Relaxed structures from a DFT study of the Zn vacancy at the threading screw (c-type) dislocation in ZnO (P63mc)

They can include metastable forms and reference structures, such as a clean host or a free molecule. Learned potentials proposed many of the starting structures, and made any amorphous part.

The defect in the dipole's cell (O336Zn335, charge +1, net moment 1 μB), relaxed in r2SCAN:
671
Lattice="17.7143 -19.567 2.6031 20.9673 19.567 -2.603 0 0 10.4225" pbc="T T T"
O 27.64 12.111 -1.5
O 17.989 12.171 -1.364
O 21.204 12.143 -1.251
O 24.43 12.127 -1.299
O 16.327 15.008 -1.296
Zn 14.754 10.265 -1.051
O 19.562 14.984 -1.108
O 22.808 14.954 -1.085
Zn 16.395 7.495 -0.86
Zn 27.695 10.231 -0.929
Zn 26.085 7.431 -0.802
Zn 17.984 10.285 -0.783
Zn 16.333 13.088 -0.817
O 21.172 17.766 -0.797
Zn 22.847 7.448 -0.663
Zn 19.604 7.46 -0.681
Zn 24.46 10.242 -0.727
Zn 21.217 10.255 -0.676
Zn 26.081 13.034 -0.71
Zn 24.477 4.647 -0.577
Zn 17.994 4.659 -0.598
Zn 22.832 13.043 -0.587
Zn 19.583 13.068 -0.617
Zn 21.23 4.662 -0.507
Zn 17.918 15.859 -0.462
Zn 21.192 15.836 -0.372
O 35.622 1.835 -0.226
O 5.127 4.655 -0.113
Zn 1.872 0.89 0.116
Zn 5.11 0.884 0.098
O 8.305 4.778 0.079
Zn 14.604 -0.896 0.164
Zn 27.583 -0.786 0.19
Zn 8.312 0.843 0.182
Zn 37.309 0.875 0.188
O 32.314 1.662 0.21
O 9.768 2.124 0.165
O 34.015 4.574 0.255
Zn 34.089 0.775 0.395
O 9.998 7.475 0.411
Zn 16.348 -3.673 0.495
Zn 26.074 -3.655 0.523
Zn 6.73 3.665 0.495
O 11.652 4.654 0.594
O 11.603 10.29 0.568
O 30.978 -4.624 0.748
Zn 11.543 1.538 0.743
O 30.836 4.566 0.679
Zn 13.13 -3.6 0.839
Zn 8.288 6.584 0.847
O 13.219 7.484 0.784
Zn 27.636 -6.508 0.938
Zn 31.045 0.204 0.95
Zn 9.833 3.922 0.915
O 29.255 7.403 0.893
O 14.808 10.308 0.932
Zn 29.238 -3.791 0.995
Zn 32.487 3.521 0.974
O 8.271 -4.624 1.08
O 29.439 1.584 1.119
O 13.45 1.995 1.069
O 14.842 4.704 1.126
O 16.43 7.489 1.121
O 27.635 10.218 1.051
Zn 11.562 -6.508 1.226
O 9.951 -1.72 1.19
O 27.698 4.54 1.15
Zn 11.544 6.533 1.21
O 26.055 7.399 1.178
O 18.01 10.318 1.198
O 16.375 13.177 1.166
Zn 30.919 6.433 1.327
O 22.838 7.433 1.319
O 19.616 7.454 1.301
O 21.218 10.274 1.304
O 24.434 10.253 1.254
O 26.031 13.075 1.273
Zn 9.948 -9.336 1.367
Zn 30.862 -6.496 1.361
O 5.081 -4.623 1.403
O 18.005 4.617 1.384
O 24.473 4.588 1.408
Zn 13.141 9.352 1.388
O 19.597 13.119 1.362
O 22.814 13.083 1.392
Zn 9.967 -3.698 1.496
O 32.432 -1.701 1.474
Zn 29.376 3.545 1.538
O 21.232 4.616 1.476
Zn 29.303 9.277 1.518
O 17.943 15.945 1.516
Zn 8.344 -6.522 1.601
O 6.695 -1.82 1.577
O 16.368 1.77 1.643
O 26.152 1.754 1.588
Zn 13.155 3.829 1.641
Zn 14.759 6.594 1.647
Zn 14.731 12.163 1.577
O 21.183 15.896 1.607
O 19.614 1.803 1.72
O 22.876 1.795 1.72
Zn 27.713 6.454 1.681
Zn 16.364 9.364 1.711
Zn 27.659 12.061 1.736
Zn 32.364 -3.623 1.825
O 3.468 -1.815 1.752
O 35.598 -1.751 1.808
Zn 26.065 9.279 1.784
Zn 17.976 6.525 1.892
Zn 24.463 6.499 1.925
Zn 19.582 9.338 1.89
Zn 22.829 9.316 1.917
Zn 24.441 12.109 1.93
Zn 17.941 12.176 1.86
Zn 16.246 15.015 1.894
Zn 6.747 -3.752 1.997
O 21.223 -0.987 2.041
Zn 16.344 3.723 1.977
Zn 26.12 3.695 2.005
Zn 21.215 6.525 1.989
Zn 21.191 12.13 1.976
O 17.938 -0.999 2.058
O 24.501 -0.999 2.063
O 1.866 0.971 2.1
O 5.13 0.976 2.087
Zn 19.536 14.943 2.117
Zn 22.805 14.908 2.142
Zn 3.487 -3.743 2.179
O 14.569 -1.056 2.201
O 27.741 -1.041 2.155
Zn 27.829 0.922 2.184
O 8.357 1.007 2.186
O 37.281 0.98 2.17
Zn 19.596 3.732 2.153
Zn 22.852 3.724 2.158
O 19.587 -3.761 2.338
Zn 8.247 -0.93 2.27
Zn 11.047 -0.643 2.253
Zn 14.646 0.951 2.264
O 19.582 -14.924 2.446
O 22.853 -3.755 2.355
Zn 5.105 -0.966 2.443
Zn 17.977 0.942 2.427
Zn 21.237 0.946 2.45
Zn 24.515 0.945 2.414
O 33.996 0.989 2.386
Zn 21.148 17.696 2.42
O 21.215 -6.532 2.533
O 16.327 -3.766 2.476
O 26.115 -3.739 2.51
Zn 1.853 -0.961 2.51
Zn 37.257 -0.962 2.545
O 6.756 3.755 2.486
O 16.311 -14.942 2.555
O 17.959 -12.147 2.63
O 21.213 -12.122 2.594
O 19.589 -9.334 2.625
O 17.966 -6.544 2.589
O 24.474 -6.522 2.635
Zn 33.886 -1.007 2.567
O 24.435 -12.064 2.713
O 16.344 -9.363 2.744
O 22.83 -9.302 2.658
O 11.548 1.117 2.689
O 14.702 -12.158 2.821
O 14.723 -6.59 2.797
O 13.078 -3.811 2.829
Zn 16.301 -1.816 2.826
Zn 19.582 -1.835 2.765
Zn 22.848 -1.829 2.778
Zn 3.501 1.822 2.813
O 8.356 6.575 2.824
O 26.092 -9.294 2.853
O 27.714 -6.477 2.919
O 29.353 -3.659 2.946
Zn 26.097 -1.805 2.907
O 30.829 -0.355 2.9
Zn 6.72 1.823 2.908
O 9.956 3.853 2.868
Zn 17.977 -15.894 3.033
Zn 21.213 -15.891 2.996
O 13.098 -9.348 3.007
Zn 21.213 -4.625 3.033
Zn 35.691 1.793 3.003
O 32.429 3.683 2.957
O 9.999 9.333 3.012
O 11.473 -12.163 3.127
Zn 17.98 -4.633 3.093
Zn 24.454 -4.614 3.118
Zn 29.344 -1.71 3.15
Zn 5.108 4.637 3.107
Zn 14.75 -15.933 3.225
Zn 19.602 -13.089 3.182
Zn 22.823 -13.077 3.222
Zn 19.603 -7.448 3.206
Zn 22.824 -7.421 3.235
O 11.487 -6.527 3.208
Zn 9.823 1.921 3.211
O 11.606 6.504 3.194
Zn 16.37 -13.102 3.293
Zn 17.996 -10.285 3.291
Zn 21.213 -10.261 3.251
O 9.883 -9.341 3.347
Zn 16.393 -7.478 3.331
O 30.921 -6.438 3.345
Zn 14.777 -4.687 3.294
O 30.852 6.447 3.313
Zn 24.422 -10.212 3.372
Zn 26.047 -7.413 3.427
Zn 27.66 -4.575 3.421
Zn 13.193 -1.946 3.388
Zn 32.523 1.793 3.411
Zn 34.12 4.605 3.424
Zn 8.26 4.687 3.382
O 13.21 9.307 3.369
Zn 13.142 -13.127 3.546
Zn 14.765 -10.289 3.478
O 9.758 -3.85 3.467
O 29.223 3.642 3.533
O 29.246 9.274 3.501
Zn 27.649 -10.226 3.636
Zn 13.164 -7.471 3.628
O 8.245 -6.567 3.583
O 13.15 3.59 3.612
O 14.794 6.467 3.622
Zn 9.931 7.459 3.628
O 14.817 12.13 3.555
O 27.64 6.46 3.664
O 16.409 9.302 3.689
O 27.625 12.085 3.717
Zn 11.551 -10.298 3.782
Zn 29.248 -7.409 3.763
Zn 11.54 -4.636 3.798
O 32.427 -3.467 3.816
O 30.792 0.862 3.774
Zn 11.482 4.645 3.846
O 26.03 9.28 3.765
Zn 11.543 10.273 3.801
O 17.996 12.147 3.841
Zn 30.928 4.582 3.906
O 18.006 6.471 3.872
O 24.436 6.455 3.905
O 19.608 9.307 3.87
O 22.825 9.297 3.897
O 24.431 12.125 3.911
O 16.378 14.994 3.879
Zn 9.946 -7.478 3.995
Zn 30.81 -4.595 3.974
O 6.665 -3.662 3.989
O 11.341 -1.394 3.956
O 16.383 3.647 3.956
O 26.056 3.609 3.99
O 21.219 6.482 3.968
Zn 13.128 7.449 4.029
O 21.211 12.131 3.957
O 19.605 3.674 4.131
O 22.83 3.664 4.136
Zn 29.311 7.41 4.111
O 22.821 14.95 4.125
O 19.586 14.96 4.101
O 3.444 -3.683 4.16
O 27.607 0.713 4.203
Zn 14.75 10.256 4.16
Zn 9.547 -2.153 4.339
O 8.165 -0.803 4.251
O 14.632 0.835 4.266
Zn 12.801 1.727 4.322
Zn 29.116 1.885 4.278
Zn 14.7 4.614 4.317
Zn 16.355 7.441 4.347
Zn 27.687 10.206 4.289
Zn 8.264 -4.777 4.359
O 5.036 -0.888 4.424
O 17.956 0.885 4.405
O 21.214 0.886 4.429
O 24.447 0.859 4.395
Zn 27.695 4.639 4.364
Zn 26.076 7.424 4.406
Zn 17.973 10.26 4.422
Zn 16.345 13.078 4.372
O 21.193 17.757 4.405
O 1.809 -0.9 4.492
O 37.212 -0.894 4.527
Zn 19.59 7.446 4.527
Zn 22.842 7.436 4.547
Zn 21.214 10.243 4.533
Zn 24.456 10.239 4.482
Zn 26.078 13.039 4.501
Zn 5.087 -4.666 4.627
O 33.807 -0.867 4.556
Zn 17.951 4.64 4.614
Zn 24.474 4.624 4.63
Zn 19.586 13.047 4.591
Zn 22.833 13.039 4.623
O 19.618 -1.88 4.748
Zn 21.215 4.651 4.701
Zn 17.951 15.828 4.749
O 16.363 -1.884 4.816
O 22.899 -1.879 4.761
Zn 31.967 -1.754 4.78
Zn 26.096 1.817 4.834
O 3.505 1.867 4.797
Zn 16.261 1.852 4.772
Zn 21.207 15.828 4.835
Zn 6.66 -1.882 4.896
O 26.239 -1.87 4.894
O 6.805 1.859 4.894
Zn 19.576 1.869 4.935
Zn 22.841 1.861 4.942
O 17.965 -15.823 5.014
O 21.22 -15.821 4.978
O 21.243 -4.648 5.015
Zn 3.443 -1.886 4.986
Zn 35.525 -1.839 4.957
O 35.629 1.852 4.991
O 17.977 -4.658 5.075
O 24.528 -4.636 5.105
O 29.761 -1.817 5.141
O 10.126 1.886 5.142
O 5.153 4.645 5.091
O 14.715 -15.843 5.203
O 19.603 -13.041 5.162
O 22.847 -13.023 5.205
O 21.229 -10.234 5.232
O 19.607 -7.447 5.187
O 22.865 -7.422 5.217
O 16.348 -13.052 5.273
O 17.989 -10.266 5.27
O 16.382 -7.501 5.31
O 14.792 -4.783 5.276
Zn 17.995 -0.897 5.276
Zn 21.249 -0.908 5.263
Zn 24.533 -0.911 5.281
Zn 27.942 -0.947 5.343
Zn 1.879 0.893 5.327
Zn 5.142 0.885 5.314
O 24.474 -10.203 5.351
O 26.13 -7.411 5.408
O 27.832 -4.589 5.403
O 13.328 -2.13 5.364
Zn 14.789 -0.855 5.379
Zn 8.482 0.882 5.389
Zn 37.305 0.882 5.401
O 32.493 2.05 5.415
O 8.408 4.658 5.353
O 34.102 4.711 5.41
Zn 17.968 -17.746 5.455
O 13.104 -13.066 5.524
O 14.726 -10.265 5.458
O 13.098 -7.477 5.613
Zn 19.612 -3.684 5.568
Zn 22.86 -3.685 5.58
Zn 34.055 0.842 5.575
O 10.011 7.458 5.609
Zn 19.603 -14.944 5.676
O 29.348 -7.435 5.742
Zn 16.371 -3.674 5.686
Zn 26.112 -3.669 5.742
Zn 6.747 3.662 5.725
Zn 16.375 -14.953 5.788
Zn 21.212 -12.116 5.825
O 11.492 -10.29 5.765
Zn 17.996 -6.491 5.813
Zn 21.22 -6.48 5.765
O 11.442 -4.657 5.797
O 11.638 4.648 5.82
O 11.605 10.27 5.781
Zn 17.997 -12.143 5.862
Zn 19.605 -9.304 5.856
Zn 22.821 -9.279 5.893
Zn 24.457 -6.468 5.869
Zn 11.551 -1.545 5.948
O 30.807 4.618 5.904
Zn 14.772 -12.145 6.039
Zn 24.41 -12.079 5.957
Zn 16.396 -9.35 5.976
O 9.874 -7.482 5.98
Zn 14.81 -6.589 6.046
O 31.007 -4.626 5.963
Zn 8.339 6.5 6.042
O 13.207 7.457 6.007
Zn 26.054 -9.274 6.08
Zn 27.69 -6.44 6.128
Zn 13.263 -3.928 6.112
Zn 29.365 -3.532 6.115
Zn 9.96 3.59 6.061
O 29.236 7.448 6.094
O 14.808 10.282 6.14
Zn 13.16 -9.345 6.234
Zn 30.9 1.556 6.23
O 8.249 -4.706 6.337
O 9.642 -2.001 6.283
O 29.044 1.922 6.258
Zn 32.603 3.851 6.258
O 14.816 4.62 6.291
O 27.598 4.667 6.346
O 16.411 7.457 6.325
O 27.645 10.27 6.269
Zn 11.557 -12.161 6.357
Zn 11.55 -6.536 6.409
O 13.14 1.714 6.396
Zn 11.529 6.501 6.447
O 26.024 7.457 6.386
O 18.012 10.285 6.403
O 16.408 13.11 6.357
Zn 30.906 6.509 6.528
O 19.613 7.45 6.509
O 22.829 7.443 6.528
O 21.22 10.271 6.514
O 24.43 10.276 6.463
O 26.047 13.096 6.482
Zn 9.95 -9.353 6.574
Zn 30.857 -6.484 6.582
O 5.083 -4.617 6.609
O 17.998 4.623 6.598
O 24.442 4.61 6.612
Zn 13.143 9.328 6.599
O 19.61 13.097 6.572
O 22.825 13.087 6.603
Zn 13.122 3.692 6.707
O 21.222 4.623 6.683
Zn 29.306 9.318 6.732
O 17.99 15.913 6.733
Zn 8.332 -6.597 6.848
Zn 9.939 -3.835 6.849
O 32.385 -1.686 6.794
O 16.39 1.812 6.771
O 26.083 1.77 6.821
Zn 14.745 6.516 6.821
Zn 14.745 12.136 6.778
O 21.214 15.89 6.816
O 6.724 -1.777 6.871
O 35.669 -1.798 6.946
O 19.609 1.81 6.92
O 22.85 1.804 6.927
Zn 29.258 3.806 6.858
Zn 27.68 6.552 6.914
Zn 16.361 9.332 6.913
Zn 32.423 -3.692 6.984
O 3.479 -1.81 6.97
Zn 26.07 9.331 7
Zn 17.972 6.53 7.101
Zn 24.456 6.516 7.133
Zn 19.591 9.329 7.102
Zn 22.835 9.323 7.126
Zn 17.968 12.131 7.076
Zn 24.461 12.128 7.141
Zn 16.345 14.902 7.144
Zn 6.748 -3.731 7.198
O 21.24 -0.984 7.248
Zn 16.339 3.743 7.198
Zn 26.083 3.716 7.207
Zn 21.213 6.528 7.198
Zn 21.211 12.123 7.189
O 17.972 -0.988 7.266
O 24.516 -0.994 7.266
O 1.88 0.973 7.311
O 5.158 0.988 7.299
Zn 19.585 14.915 7.331
O 17.941 -17.704 7.439
Zn 3.495 -3.74 7.395
O 27.88 -1.062 7.357
O 14.744 -1.017 7.382
Zn 27.736 0.931 7.444
O 8.522 1.045 7.427
O 37.292 0.97 7.386
Zn 19.591 3.736 7.356
Zn 22.838 3.73 7.367
Zn 22.839 14.911 7.354
Zn 8.449 -0.964 7.487
Zn 12.036 0.641 7.458
Zn 14.838 0.921 7.467
O 19.607 -3.757 7.551
O 22.871 -3.76 7.562
Zn 24.467 0.947 7.636
Zn 17.98 0.954 7.623
O 34.021 0.991 7.568
Zn 21.215 17.683 7.642
O 19.598 -14.925 7.658
O 21.227 -6.536 7.744
O 16.347 -3.764 7.678
O 26.138 -3.756 7.724
Zn 1.865 -0.959 7.722
Zn 5.118 -0.953 7.667
Zn 34.126 -0.973 7.73
Zn 21.221 0.947 7.658
O 6.769 3.754 7.706
O 16.336 -14.928 7.769
O 17.977 -12.141 7.842
O 21.229 -12.129 7.806
O 19.602 -9.336 7.836
O 17.98 -6.544 7.795
O 24.481 -6.526 7.849
Zn 37.297 -0.971 7.754
Zn 31.322 -0.62 7.849
O 24.473 -12.111 7.934
O 22.847 -9.319 7.872
O 11.55 -1.123 7.891
O 14.742 -12.108 8.02
O 16.364 -9.347 7.955
O 14.746 -6.577 8.024
Zn 19.607 -1.831 7.98
Zn 22.86 -1.834 7.981
Zn 26.117 -1.813 8.04
Zn 3.521 1.827 8.018
O 8.369 6.579 8.018
O 26.095 -9.314 8.059
O 27.723 -6.521 8.108
O 13.141 -3.86 8.066
O 29.392 -3.711 8.116
Zn 16.383 -1.831 8.098
O 30.855 1.173 8.131
Zn 6.794 1.806 8.059
O 10.014 3.8 8.05
Zn 17.99 -15.893 8.245
Zn 21.23 -15.891 8.206
O 13.106 -9.33 8.215
Zn 21.231 -4.629 8.244
Zn 35.714 1.808 8.209
O 32.488 3.758 8.223
O 11.484 -12.128 8.342
Zn 18.002 -4.635 8.294
Zn 24.467 -4.618 8.339
Zn 5.121 4.627 8.328
Zn 14.761 -15.905 8.416
Zn 19.614 -13.09 8.395
Zn 22.836 -13.088 8.438
Zn 19.613 -7.45 8.417
Zn 22.834 -7.434 8.446
O 11.489 -6.506 8.394
Zn 13.276 -1.927 8.406
O 11.604 6.516 8.429
Zn 16.384 -13.089 8.503
Zn 18.008 -10.282 8.505
Zn 21.223 -10.267 8.463
Zn 8.317 4.678 8.52
O 30.847 6.47 8.508
Zn 24.437 -10.249 8.578
O 9.886 -9.306 8.557
Zn 16.415 -7.472 8.557
Zn 26.052 -7.432 8.628
O 30.925 -6.47 8.566
Zn 14.84 -4.688 8.579
Zn 27.688 -4.628 8.592
Zn 29.118 -1.88 8.642
Zn 9.897 1.935 8.609
O 13.211 9.325 8.58
Zn 14.782 -10.253 8.693
Zn 32.631 1.872 8.686
O 13.327 3.839 8.678
Zn 34.186 4.648 8.706
O 29.248 9.282 8.712
Zn 13.188 -13.029 8.767
Zn 27.65 -10.249 8.845
Zn 13.167 -7.453 8.829
O 8.297 -6.469 8.825
O 9.944 -3.594 8.821
O 29.251 3.615 8.821
O 14.843 6.556 8.803
Zn 9.927 7.457 8.849
O 14.821 12.137 8.759
O 27.651 6.456 8.893
O 16.424 9.34 8.894
Zn 11.554 -10.261 8.997
Zn 29.249 -7.431 8.982
Zn 11.614 -4.646 9.05
O 32.549 -3.653 8.955
Zn 11.549 4.626 9.017
O 26.038 9.289 8.979
Zn 11.538 10.267 9.009
Zn 30.94 4.618 9.13
O 18.021 6.486 9.084
O 24.439 6.473 9.114
O 19.611 9.32 9.084
O 22.826 9.307 9.108
Zn 9.965 -7.448 9.227
Zn 30.844 -4.62 9.181
O 6.706 -3.653 9.178
O 11.746 1.377 9.169
O 16.418 3.651 9.19
O 26.055 3.652 9.189
O 21.226 6.49 9.18
Zn 13.143 7.462 9.221
O 19.63 3.676 9.338
O 22.841 3.675 9.348
Zn 29.317 7.423 9.337
O 3.478 -3.681 9.375
O 27.703 0.824 9.437
Zn 6.734 -7.439 9.546
Zn 8.394 -4.617 9.528
Zn 10.303 -1.734 9.539
O 8.463 -0.846 9.489
O 14.916 0.791 9.45
Zn 29.45 1.78 9.544
Zn 13.537 2.14 9.546
O 30.798 -1.016 9.65
O 5.132 -0.897 9.646
O 18.039 0.874 9.604
O 21.246 0.886 9.639
O 24.474 0.88 9.617
Zn 27.722 4.622 9.597
Zn 14.822 4.765 9.571
O 1.865 -0.905 9.704
O 34.078 -0.89 9.686
O 37.292 -0.905 9.736
Zn 5.138 -4.644 9.84
Zn 32.501 -2.034 10.019
Zn 6.834 -1.861 10
O 19.576 -1.881 9.964
O 22.838 -1.885 9.963
O 26.08 -1.876 10.027
O 3.488 1.87 10.002
O 6.736 1.875 10.05
Zn 26.122 1.876 10.02
O 16.28 -1.872 10.084
Zn 16.421 1.87 10.091
O 17.97 -15.824 10.226
O 21.227 -15.815 10.187
O 21.217 -4.651 10.225
Zn 3.515 -1.88 10.189
Zn 19.627 1.879 10.158
Zn 22.859 1.876 10.159
O 17.944 -4.653 10.279
O 24.491 -4.642 10.32
O 12.957 -1.898 10.338
Zn 35.677 -1.899 10.251
O 14.717 -15.833 10.402
O 19.598 -13.037 10.374
O 22.844 -13.032 10.418
O 21.219 -10.236 10.443
O 19.587 -7.443 10.399
O 22.846 -7.428 10.426
O 16.346 -13.046 10.485
O 17.971 -10.251 10.485
O 16.34 -7.458 10.534
Zn 17.946 -0.899 10.495
Zn 21.203 -0.907 10.479
Zn 24.435 -0.895 10.501
O 24.459 -10.219 10.556
O 26.09 -7.448 10.61
O 14.684 -4.666 10.551
O 27.718 -4.695 10.578
O 29.04 -2.071 10.557
Zn 17.981 -17.746 10.665
O 13.116 -13.047 10.748
O 14.723 -10.251 10.674
O 27.706 -10.236 10.828
O 13.082 -7.464 10.811
Zn 19.587 -3.687 10.778
Zn 22.832 -3.686 10.795
Zn 19.609 -14.941 10.887
Zn 16.383 -14.948 10.994
Zn 21.213 -12.119 11.036
O 11.49 -10.276 10.977
O 29.331 -7.435 10.964
Zn 17.981 -6.483 11.032
Zn 21.206 -6.482 10.976
O 11.45 -4.655 11.025
Zn 17.994 -12.132 11.073
Zn 19.598 -9.302 11.068
Zn 22.815 -9.285 11.101
Zn 24.439 -6.474 11.076
Zn 24.416 -12.097 11.155
Zn 16.383 -9.316 11.189
O 9.882 -7.463 11.206
Zn 14.755 -6.507 11.244
Zn 14.785 -12.123 11.265
Zn 26.035 -9.301 11.293
Zn 13.157 -9.323 11.448
Zn 11.556 -12.145 11.57
O 17.94 -17.704 12.647
